Calculated properties

Calculations on FeSi₄As₂P₂ (P1) with SevenNet-l3i5 (machine-learned potential) yield an energy of mixing ΔE_mix (reference states: FeSi₄P₄ and FeSi₄As₄, both in space group P1) of 4.904 meV per atom.

With HSE12, we obtain for FeSi₄As₃P (P1) (remark: doubtful: it includes the strain energy of another functional's geometry) an energy of mixing ΔE_mix (reference states: FeSi₄P₄ and FeSi₄As₄, both in space group P1) of 14.62 meV per atom.

With HSE12, we obtain for Fe2Si8As3P5 (P1) (remark: doubtful: it includes the strain energy of another functional's geometry) an energy of mixing ΔE_mix (reference states: FeSi₄P₄ and FeSi₄As₄, both in space group P1) of 9.935 meV per atom.